Ga₂Se₃S₂ (Cm, monoclinic)
functional: DFT (r2SCAN)
bulk modulus: 24 GPa

Ba2PtCu (P21/m)
functional: hybrid DFT (HSE06)
bulk modulus: 24 GPa

Sc₃Rh₂Ag₃ (P6̄2m, hexagonal)
functional: DFT (r2SCAN)
bulk modulus: 106 GPa

NaCaTlGe (F-43m)
functional: PET-OMat-S (machine-learned potential)
bulk modulus: 31 GPa

Mn₄Co₃Pd (P4/mmm, tetragonal)
functional: DFT (r2SCAN)
bulk modulus: 178 GPa

Ba2Mo2NO5 (P4/mmm)
functional: MACE-MPA-0 (machine-learned potential)
bulk modulus: 128 GPa

HfSnMo₂O₁₀ (P1̄, triclinic)
functional: DFT-PBEsol
bulk modulus: 36 GPa

Au₄AlGa₃O₈ (P1, triclinic)
functional: MACE-MPA-0 (machine-learned potential)
remark: doubtful: it relaxed to a cell whose proportions differ from the given one's by over 8%
bulk modulus: 40 GPa

CdHg₂SSe₂ (Imm2, orthorhombic)
functional: Stillinger-Weber (force field)
bulk modulus: 56 GPa

CoPtSi₄ (P4/mmm, tetragonal)
functional: PET-OMat-S (machine-learned potential)
bulk modulus: 151 GPa

CaFeCoC₂ (I4̄m2, tetragonal)
functional: PET-OMat-S (machine-learned potential)
bulk modulus: 135 GPa

Ta₃Al (P4/mmm, tetragonal), lattice parameters set to V₃Al values
functional: DFT (r2SCAN)
bulk modulus: 411 GPa

Mg₂Sc₂O₅ (P6₃/mmc, hexagonal)
functional: DFT (r2SCAN)
bulk modulus: 151 GPa

Mn₃Fe₂Ni (P3m1, trigonal)
functional: PET-OMat-S (machine-learned potential)
bulk modulus: 95 GPa

Na₅H₄F (R3̄m, rhombohedral)
functional: PET-MAD-S 1.6 (machine-learned potential)
bulk modulus: 24 GPa

Zr₂PtNi₃In₂ (P4̄m2, tetragonal)
functional: hybrid DFT (HSE06)
bulk modulus: 157 GPa

MoZn₄Cd₂ (I4/mmm, tetragonal)
functional: hybrid DFT (HSE06)
bulk modulus: 90 GPa

Sc₄PSeS₂ (P2/m, monoclinic)
functional: PET-OMat-S (machine-learned potential)
bulk modulus: 91 GPa

V₄HfSiN₂ (P6̄m2, hexagonal)
functional: SevenNet-0 (machine-learned potential)
remark: doubtful: the cell is unstable against strain in DFT
bulk modulus: 179 GPa

SrMg2As2O8 (P-3)
functional: DFT (r2SCAN)
bulk modulus: 77 GPa

YRh2AlGe (P4/nmm)
functional: SevenNet-0 (machine-learned potential)
bulk modulus: 131 GPa

Ba₂Ir₂Al₇Ga (P2/m, monoclinic)
functional: MACE-MPA-0 (machine-learned potential)
bulk modulus: 67 GPa

TiPtSi (Pnma, orthorhombic)
functional: PET-OMat-S (machine-learned potential)
bulk modulus: 184 GPa

Mg₂GeSiP₄ (I4̄, tetragonal)
functional: PET-OMat-S (machine-learned potential)
bulk modulus: 67 GPa